Computed values

MeOH adsorbed on Ru(0001), with a quarter layer of O in hcp hollows (2×2), coverage 0.99 per nm², intact
functional: r2SCAN+rVV10
shortest bond from adsorbate O to surface Ru: 2.22 Å
shortest hydrogen bond (O-H···O, from the adsorbate's H to the acceptor): 2.17 Å
largest change in C-O bond length on adsorption: 0.022 Å
largest change in O-H bond length on adsorption: 0.011 Å
largest change in C-H bond length on adsorption: -0.005 Å